{"compound": "TiMoSi (titanium molybdenum silicide)", "space_group": "P6̄2m", "method": "r2SCAN", "ΔHf [eV per atom]": -0.6}
{"compound": "NaLuO₂ (sodium lutetium oxide)", "space_group": "P6₃/mmc", "method": "HSE06", "computed direct band gap [eV]": 5.28}
{"compound": "RbInTeSe", "space_group": "Imm2", "method": "r2SCAN+rVV10", "density [g/cc]": 4.99, "decomposition energy ΔEd (compound minus competing phases) [meV per atom]": 56, "energy of cohesion [eV per atom]": 3.12}
{"compound": "BeCo₂OF₄", "space_group": "I4₁/amd", "method": "a study of an altermagnet's splitting in HSE06 (with r2SCAN+U's k-mesh correction)", "average altermagnetic splitting ⟨ΔE⟩ from HSE06 [eV]": 0.052}